Q: What does HISS give for a (11-20)-oriented BaYPd2Ga2 surface [P-3m1] (t_film = 9.0 Å)?
A: The computed band-gap energy is 0.0 eV.

Task: estimate the PBEsol result for a neutral V_Ge center (4-fold site) in IrGe2 [C2/m] (36-atom supercell, Ge-rich conditions) (remark: doubtful).
Answer: defect formation enthalpy ΔH_f 2.2 eV

Q: What does HSE06 give for the (001) surface of Co2Pt2Cu3 [C2/m] (11.9 Å film)?
A: The work function Φ is 4.1 eV.

Q: What does SG4 give for a neutral Bi_Sb center in Bi2Sb2S3 [R-3m] (28-atom cell, μ_i = μ_i(pure element)) (remark: doubtful: it includes the strain energy of another functional's geometry)?
A: The defect formation enthalpy ΔH_f is 0.0 eV.

Task: estimate the BLYP result for a (110)-oriented Mg3BN3 surface [P4/mmm] (t_film = 8.7 Å) (remark: doubtful: it includes the strain energy of another functional's geometry).
Answer: E_surf 0.5 J m⁻²

Task: estimate the HSE06 result for a neutral V_Pd center (site 2 of 4) in Mg2HfPd9 [P4/mmm] (48-atom supercell).
Answer: near-Fermi-level density of states (DOS, window half-width ≈ 0.4 eV) 0.515 states/eV per atom

Task: estimate the rev-vdW-DF2 result for Mg2AlGaS5 [C2/m].
Answer: m_e* 0.29 m_0

Task: estimate the HSE06+D3 result for KN2O2SF5 [P21/m].
Answer: lattice parameter a 5.187 Å, b-axis length 5.467 Å and unit-cell parameter c 10.55 Å

Q: What does rVV10 give for a free-standing 2D crystal of Mo2SSe2Te [C2/m] (layer count 2)?
A: The ionization potential is 5.7 eV.

Q: What does PBEsol give for a (110)-oriented La6Co2N surface [C2/m] (t_film = 14.9 Å)?
A: The near-Fermi-level density of states (DOS, window half-width ≈ 0.2 eV) is 1.023 states/eV per atom.

Task: estimate the r2SCAN+SOC result for Ti2Pt3Zn2 [R-3m].
Answer: volume per atom 16 Å³ per atom

Task: estimate the r²SCAN result for a N_O center in Hf3ZrO [Pm-3m] (dopant: N, 12.5%).
Answer: lattice parameter a 4.508 Å, avg. dopant–NN distance (6 neighbors) 2.231 Å and lattice volume change on a per-atom basis 0.103 %

Q: What does LDA give for a neutral Ti-on-Sr antisite (site 2 of 2) in Sr3Ta2TiO9 [P-3m1] (45-atom cell)?
A: The near-Fermi-level density of states (DOS, window half-width ≈ 0.4 eV) is 0.273 states/eV per atom.

Q: What does LAK give for a (010)-oriented Al2Si2O7 surface [P21/c] (t_film = 14.0 Å) (remark: doubtful: it includes the strain energy of another functional's geometry)?
A: The E_surf is 1.2 J m⁻².

Task: estimate the TM result for a thin (110)-oriented layer of Sr2Sn2Bi (~9 Å thick, indexed on the ordered crystal's axes, outermost Sn replaced by Ge).
Answer: work function Φ 3.0 eV

Q: What does HSE06 give for the (100) surface of MgAg2GeS4 [I-4] (5.6 Å film)?
A: The E_surf is 0.4 J m⁻².

Q: What does PBEsol give for a (110)-oriented La2FeGe4 surface [Amm2] (t_film = 7.6 Å) (remark: doubtful)?
A: The magnetic moment is 0.2 μB/atom.

Q: What does PBEsol give for Rb2AsOF5 [I4mm]?
A: The m_e* is 0.86 m_0.

Q: What does r²SCAN give for a Ga_Si center in V3Si [C2] (sublattice concentration 1/8)?
A: The lattice parameter a is 10.52 Å, the b-axis length is 9.375 Å, the unit-cell parameter c is 4.850 Å, the avg. dopant–NN distance (8 neighbors) is 2.513 Å and the lattice volume change on a per-atom basis is 0.619 %.

Q: What does HSE06 give for a (110)-oriented Mg2NiAg surface [Fm-3m] (t_film = 8.9 Å) (remark: doubtful)?
A: The work function Φ is 3.9 eV.

Q: What does r2SCAN+rVV10 give for WTlOBr4 [C2/m]?
A: The near-Fermi-level density of states (DOS, window half-width ≈ 0.4 eV) is 0.567 states/eV per atom.

Q: What does WC give for Ca8Sb5Te [I-4]?
A: The near-Fermi-level density of states (DOS, window half-width ≈ 0.4 eV) is 0.471 states/eV per atom.

Q: What does MACE-MPA-0 (machine-learned potential) give for a neutral Hf_i center in Hf4BC3 [Pm-3m] (32-atom cell, μ_i = μ_i(pure element))?
A: The defect formation enthalpy ΔH_f is 7.9 eV.

Q: What does SevenNet-l3i5 (machine-learned potential) give for the (100) surface of AuSb [Pnma] (12.3 Å film)?
A: The E_surf is 0.4 J m⁻².